Simulation summary

Fe(CN)<sub>2</sub> in P4<sub>2</sub>/mnm, #136; DFT-r2SCAN; volume per atom: 11.7 Å³/atom